Al2CaGe2O8 in No. 147 by HSE06 hybrid DFT -> high-frequency dielectric constant ε∞ 2.62, refractive index 1.62, double refraction 0.002, sub-bandgap reflectance 0.056, electronic dipole polarizability 14.9 Å³ per formula unit; vs expt.: Al2CaGe2O8 (phase not stated): refractive index 1.641 (at 589 nm, least principal value)